First-principles data

- orthorhombic LaPtGeSi (Cmcm, No. 63): DFT-PBEsol bulk modulus 118 GPa
- tetragonal Pd5InSb (P4/mmm, No. 123): PET-OMAD-S (machine-learned potential) bulk modulus 150 GPa
- tetragonal Ba5AgZn4 (P4/mmm, No. 123): DFT-PBEsol bulk modulus 25 GPa
- trigonal Cd5HgSe4Te2 (P3m1, No. 156): Stillinger-Weber (force field) bulk modulus 48 GPa
- rhombohedral Ca4RhAg3 (R-3m, No. 166): DFT-PBEsol bulk modulus 49 GPa
- GaBSb2 (P-4m2): optB88-vdW bulk modulus 59 GPa
- tetragonal CoNi2Ga (P4/mmm, No. 123): SevenNet-l3i5 (machine-learned potential) bulk modulus 182 GPa
- tetragonal HfFeNiSi2 (I-4m2, No. 119): PET-OMat-S (machine-learned potential) bulk modulus 188 GPa